DFT-r2SCAN predicts that C14 MgCo₂ has a volume of 13.2 Å³ per atom. DFT-PBE gives Mo₃As₂O₁₂ [No. 157] a density of 3.73 g/cm³, an energy above competing phases of 25 meV/atom and a cohesive energy of 5.37 eV/atom. DFT-HSE06 predicts that Cu₅Fe₂Cr₃O₁₀ [No. 12] has a formation energy of -1.54 eV per atom. DFT-r2SCAN predicts that Pb₃Bi [No. 25] has a net magnetic moment of 0.00 μB per atom.